Computed values

decomposition of chemisorbed or physisorbed AlHI to surface-bound AlH and I on Al/Ir-terminated IrAl(110) | harmonic transition-state theory on RPBE//rev-vdW-DF2 (remark: a bond is so stretched that an adsorbate may be little more than its pieces; the barrier may be far too high, as the path may not begin at the reactant's lowest pose; DFT didn't follow the whole path; the saddle is mainly another motion than the bond's breaking) | log10 of the forward rate constant in s⁻¹ at 200 °C 1.6 | log10 of the forward rate constant in s⁻¹ at 300 °C 3.5 | log10 of the forward rate constant in s⁻¹ at 400 °C 4.8
atomic S adsorbed on Si(111), with one H on each top Si atom, coverage 0.87 per nm², reacted: SH (with H from the surface, on Si) | ωB97M-V//r2SCAN+rVV10 (remark: not checked against measurements; other products may be lower) | reactive adsorption energy from the gas (negative if exothermic) -3.75 eV
monoclinic HfO2 [P21/c], Br on O's site, on the O site with 3 Hf neighbours at a mean 2.08 Å, net spin 0 μB at charge +1 and 1 μB at charge 0 | DFT-r2SCAN (remark: this method missed its lab check) | donor level (+1/0) above E_v 4.39 eV | donor ionization energy (+1/0) 0.19 eV
isolated neutral F–Co atom pair, lowest electronic state found, relative to the separate atoms | scalar-relativistic r2SCAN (remark: not checked against measurements; r2SCAN's free Co atom has a configuration that isn't the lowest in CCSD(T)) | interatomic potential at 1.3 Å 0.687 eV | interatomic potential at 1.4 Å -2.023 eV | interatomic potential at 1.5 Å -3.586 eV
gaseous AsOF, name: fluorooxoarsenic | PBE0-D3(BJ)//ωB97X-D3(BJ) (remark: not checked against measurements) | IP_vert 11.55 eV | adiabatic ionization energy (AIE) 11.19 eV | EA_v 1.15 eV | EA (adiabatic) 1.39 eV | vertical photodetachment energy of the anion 1.57 eV
Ni2Al3 [P-3m1], (0001)-oriented surface, outer planes as cut: Al/Al/Ni/Al at depths of 0.0/1.4/2.5/3.2 Å, axes: 4.0 × 4.0 × 4.9 Å | rev-vdW-DF2 (remark: not checked against measurements) | electron work function 4.54 eV
Ca-doped tetragonal (P42/nmc) ZrO2 with Ca on 3.12% of cation sites and compensating vacancies on 1.56% of O sites, clamped to the polar phase's (111) plane at -2% biaxial strain, in its own lowest orientation, one quasi-random Zr31CaO63 cell | DFT-PBEsol (remark: the same calculation in r2SCAN+rVV10 missed its lab check; functionals disagree widely) | orientationally averaged static dielectric constant, clamped cell 46.7 | clamped static out-of-plane κ for a fourfold axis about 55° to the film normal 62.6 | minimum principal static dielectric constant (clamped, constant strain) 21.1 | intermediate principal static κ at fixed strain 40.9 | largest principal static dielectric constant at fixed strain 78.2
Ru (ruthenium) [P6_3/mmc], interstitial Br diffusion, in the fastest direction, within the (001) plane, under 1 bar each of HBr and H2, as if the solution stayed dilute and no compound formed | PBEsol + harmonic transition-state theory on rescaled r2SCAN geometries and vibrations (remark: not checked against measurements; the small cell strains the interstitial, raising its energy; the small cell strains the saddle, raising its energy) | common logarithm of the permeability coefficient in atoms per metre per second at 100 °C -125.7 | common logarithm of the permeability coefficient in atoms per metre per second at 400 °C -62.2 | common logarithm of the permeability coefficient in atoms per metre per second at 800 °C -32.7
decomposition of adsorbed SiI3N(C(CH3)(NCH(CH3)2))(CH(CH3)2) to adsorbed SiI2N(C(CH3)(NCH(CH3)2))(CH(CH3)2) and an adsorbed iodine atom on the silicon-terminated (111) surface of CoSi2 | rev-vdW-DF2 (remark: this method missed its lab check) | transition-state energy relative to the gas-phase reactant -0.08 eV
TS1 for In–P cleavage by HCl in the InP cluster model In(OH)2(H2O)-PH2 in aqueous solution, 3 further explicit waters, etchant at 1 mol/L, its parts already together, a path on which the metal first binds the new group; at this point: In-Cl forms | B3LYP-D4/C-PCM | r(In–P_leaving) 2.493 Å | magnitude of the imaginary frequency ν‡ 53 cm^-1 | In-Cl distance (forming bond) 3.105 Å | entering group–reaction centre–leaving group angle 82 deg
native cobalt oxide, modelled as wurtzite CoO(0001) with 5.7 bridging OH/nm², reaction HfCl4 → HfCl3* + Cl* at a full inhibitor layer of acetylacetone (enol) (bound by Hacac + OH* → C5H7O2* + H2O; 2.8 per nm²), 1.40 nm² cell | rev-vdW-DF2//r2SCAN+rVV10 (remark: not checked against measurements; other bonds change too; this method nearly closes the oxide's gap) | ΔE, separated reactants → adsorbed products -2.23 eV
gas-phase dissociative electron attachment e⁻ + ZnMe(nPr) → ZnMe + nPr⁻ | PBE0-D3(BJ)//ωB97X-D3(BJ) (remark: not checked against measurements) | thermodynamic threshold (T = 0 K) 2.96 eV
zinc-blende indium phosphide [F-43m], substitutional Mn on the In site | r2SCAN+rVV10 | d_min(Mn–P), q = 0 2.43 Å | displacement of Mn from the lattice site in charge state 0 0.04 Å | d_min(Mn–P), q = -1 2.43 Å | displacement of Mn from the lattice site in charge state -1 0.06 Å
diamond (carbon), Ca on a lattice site, charge -1, 1 unpaired electron, no free-carrier scattering, 1e20 defects/cm³ | r2SCAN + T-matrix and Boltzmann transport (remark: this method missed its lab check on dopants that give free carriers; leaves out scattering by the defect's spin or reorientation) | lattice thermal conductivity κ_L at 200 K 690 W/(m·K) | lattice thermal conductivity κ_L at 400 K 414 W/(m·K) | lattice thermal conductivity κ_L at 600 K 370 W/(m·K)
amorphous Ga-Zn-O with Ga:Zn = 2:1, O atom (bonded to 2 Ga and 1 Zn; to 2 Ga and 2 Zn without the defect; 2.89 Å from the defect) at an O vacancy holding one H (charge -1; as H on metal; the missing O was bonded to 2 Ga and 1 Zn; nearest metals Ga at 1.3 Å, Ga at 2.0 Å, Zn at 2.1 Å, Ga at 3.1 Å and Ga at 3.3 Å) | DFT-r2SCAN (remark: not checked against measurements; a learned potential made the glass; metals trap two of the electrons, and in HSE06 such forms are almost never as stable as charge +1; without the cell's charged background, about 0.2 eV higher per unit of positive charge; with the core hole its sign may differ) | initial-state O 1s core-level binding energy shift relative to the O average in the defect-free film -0.07 eV | defect-induced initial-state shift in the O 1s binding energy of the same atom 0.01 eV
the reaction Sc(Me-amd)* + H* → Sc* + HMe-amd* on Sc/Si-terminated ScSi(010) (axes c < a < b), HMe-amd: N,N'-dimethylacetamidine, Me-amd: N,N'-dimethylacetamidinate | r2SCAN+rVV10//rev-vdW-DF2 (remark: this method puts whole depositions too far uphill; the program warned about an electronic state) | energy change of the surface reaction, each species adsorbed on its own 2.48 eV
an extra F atom in amorphous Ti35Si22N43, mean over cells | r2SCAN on a learned potential's geometries (remark: a learned potential made the glass; too high, as those sites weren't relaxed in DFT) | median energy of its other sites above the most stable 2.16 eV
amorphous SiO2 with 4.1 OH/nm², tricarbonyl(trimethylenemethane)ruthenium adsorbed on a full inhibitor layer of (dimethylamino)trimethylsilane (bound by SiMe3(NMe2) + H* → SiC3H9* + C2H7N; 2.8 per nm²), less one molecule per cell,, 1.45 nm² cell | transition-state theory on r2SCAN+rVV10 (remark: not checked against measurements; one patch of a glass that a learned potential made; the slab has a lower form; with estimated vibrations) | Arrhenius activation energy E_a,des for desorption of the intact molecule, T = 250 °C 0.55 eV | lg(A/s⁻¹) for desorption of the undissociated molecule, T = 250 °C 17.6 | log10(k_des/s⁻¹) for molecular desorption at 150 °C 11.0 | log10(k_des/s⁻¹) for molecular desorption at 250 °C 12.3
gaseous TaF3(NH2), name: amidotrifluorotantalum | ωB97M-V//ωB97X-D3(BJ) | Ta 5d contribution to the orbital from which the electron is removed in vertical ionisation 67 % | Ta 6s contribution to the orbital from which the electron is removed in vertical ionisation 14 % | F 2p contribution to the orbital from which the electron is removed in vertical ionisation 10 % | hole-orbital weight outside the occupied free-atom shells (vertical ionization) 5 % | rms radius of the hole orbital for vertical ionization 1.4 Å
reactant complex of the gas-phase abstraction Ru(cymene)(tmm) + OH → Ru(cyclo[C(CH(CH3)2)CHCHC(CH2)CHCH])(tmm) + H2O, doublet; cymene: p-cymene, tmm: trimethylenemethane | PBE0-D3(BJ)//ωB97X-D3(BJ) (remark: not checked against measurements) | enthalpy relative to the separated reactants at 298 K -140.1 kJ/mol
SiHFI → SiHI + F (gas phase) | CCSD(T)//ωB97X-D3(BJ) (remark: not checked against measurements) | BDE at 0 K 5.02 eV
CaAuBi [P6_3mc], r2SCAN structure | LAK (remark: without dispersion, so weakly bound layers or chains may lie too far apart; its Fermi surface is small, so slight doping could change this greatly) | resistivity–mean free path product for transport along a, constant-λ approximation 165 ×10⁻¹⁶ Ω m² | resistivity–mean free path product for transport along c, constant-λ approximation 338 ×10⁻¹⁶ Ω m² | constant-mean-free-path ρλ (harmonic mean over the three principal axes) 199 ×10⁻¹⁶ Ω m²
vacuum-separated ZrO2 (112) slab containing 8 cation planes and constructed from the tetragonal structure (space group P42/nmc), indexed on a 3.6 × 3.6 × 5.2 Å cell, with 3 × (O added as a peroxide) on each face per 37 Å² cell | PBEsol on r2SCAN+rVV10 geometries (remark: not checked against measurements) | E_surf (mean of both faces, relative to the crystal and free O2 at 0 K) 1.83 J/m^2 | ΔE vs. bulk m-phase (P21/c) and free O2 at 0 K 606.4 meV per cation | parent bulk phase energy with the monoclinic (P21/c) bulk set to zero 78.7 meV per cation | energy change on O2 uptake by the bare film to form peroxide, per oxygen atom added (negative if favored) 0.184 eV | vacuum-level difference ΔE_vac between the two sides (absolute value) 0.00 eV
NiOI → NiI + O (gas phase) | ωB97M-V//ωB97X-D3(BJ) (remark: not checked against measurements; the double hybrid and the other functionals disagree) | BDE at 0 K 2.96 eV
amorphous In-Zn-O with In:Zn = 1:5, O atom (bonded to 1 In and 4 Zn; 2.71 Å from the defect) at an O vacancy holding two H (charge 0; as two H on metals; the missing O was bonded to 3 In; nearest metals In at 2.0 Å, In at 2.3 Å, In at 2.8 Å, Zn at 3.5 Å and Zn at 3.6 Å) | DFT-r2SCAN (remark: not checked against measurements; a learned potential made the glass; with the core hole its sign may differ) | initial-state O 1s core-level binding energy shift relative to the O average in the defect-free film 0.22 eV | defect-induced initial-state shift in the O 1s binding energy of the same atom -0.14 eV
gaseous triaz, name: the neutral radical of the 1,3-diisopropyltriazenido ligand | binary-encounter-Bethe (BEB) theory on Hartree-Fock orbitals with an ωB97M-V threshold (remark: not checked against measurements) | total electron impact ionisation cross-section at 70 eV 20.3 Å² | total electron impact ionisation cross-section at 100 eV 20.1 Å² | total electron impact ionisation cross-section at 200 eV 16.3 Å² | total electron impact ionisation cross-section at 500 eV 9.66 Å² | total electron impact ionisation cross-section at 1000 eV 5.88 Å²
gas-phase dissociation AlMe2(OMe) → AlMe(OMe) + CH3 | B2GP-PLYP-D3(BJ)//ωB97X-D3(BJ) (remark: not checked against measurements) | BDE at 0 K 3.43 eV
a-InGaZnO4, O atom (bonded to 1 In and 2 Ga; 3.03 Å from the defect) at an O vacancy holding one H (charge -1; as H on metal; the missing O was bonded to 3 In and 1 Ga; nearest metals In at 1.6 Å, In at 1.8 Å, In at 2.2 Å, Zn at 3.5 Å and Ga at 3.6 Å) | DFT-r2SCAN (remark: not checked against measurements; a learned potential made the glass; metals trap two of the electrons, and in HSE06 such forms are almost never as stable as charge +1; without the cell's charged background, about 0.2 eV higher per unit of positive charge; with the core hole its sign may differ) | initial-state O 1s core-level binding energy shift relative to the O average in the defect-free film 0.20 eV | defect-induced initial-state shift in the O 1s binding energy of the same atom 0.11 eV
the reaction Ni(tmeda)Cl* → NiCl* + tmeda* on Al/Ni-terminated NiAl(110), tmeda: tetramethylethylenediamine | harmonic transition-state theory on rev-vdW-DF2 (remark: this method missed its lab check on barriers) | log10 of the forward rate constant in s⁻¹ at 200 °C 7.2 | log10 of the forward rate constant in s⁻¹ at 300 °C 8.3 | log10 of the forward rate constant in s⁻¹ at 400 °C 9.1 | log10 of the reverse rate coefficient in s⁻¹ per surface site at 300 °C, for unit coverages of the reacting species 10.1
HgCd2 [I4/mmm] | r2SCAN + Boltzmann transport with electron-phonon scattering (remark: this method missed its lab check) | electrical resistivity due to phonon scattering at 295 K, current along a 13.9 μΩ·cm | c-axis phonon-limited resistivity at 295 K 11.7 μΩ·cm | phonon-limited resistivity 3/Tr(σ) at 295 K 13.1 μΩ·cm | electron mean free path at 295 K, ρλ/ρ_ph 8.34 nm
the aqueous conversion of [Cu(C6H5N3)(H2O)2]⁺ (distorted T-shaped, singlet, ligand bound by 1 ring N, protonated at ring N) to [Cu(C6H5N3)(H2O)3]⁺ (tetrahedral, singlet, ligand bound by 1 ring N, protonated at ring N), balanced by liquid water; ligand, in any protonation state: benzotriazole | r2SCAN-D4/SMD//B3LYP-D4 with no outer waters (remark: not checked against measurements) | Gibbs energy change under standard-state conditions at 25 °C 3.8 kJ/mol
gaseous Si(NMe2)(OMe), name: (dimethylamido)(methoxo)silicon | binary-encounter-Bethe (BEB) theory on Hartree-Fock orbitals with an ωB97M-V threshold (remark: not checked against measurements) | peak electron-impact TICS 15.0 Å² | position of the maximum in the electron ionisation cross-section 75 eV